formula; space group; case; functional; result
RbKSe₃; P1, #1; tellurium on the selenium site (site 2 of 4), on 1 of 18 sublattice sites; PBEsol; substitution energy 0.40 eV
Li2TaSbO6; R-3; (11-20) surface, 10.3 Å film; PBEsol; surface energy 1.42 J/m²